DFT results

According to GFN1-xTB (tight binding), In5AlN6 [P3m1] has a cell volume per atom of 16.5 Å^3/atom.
According to PBEsol, Ti2ZrBa3O9 [P4mm] (+0.75% biaxial strain in the (001) plane) has a cell volume per atom of 13.4 Å^3/atom.
According to EAM (force field), Al2Cu4Pt [R3m] (-1.6% uniaxial strain along [0001]) has a cell volume per atom of 13.4 Å^3/atom.
According to rVV10, ordered SnHg3Se2.5Te1.5 [Pm] has a cell volume per atom of 27.6 Å^3/atom.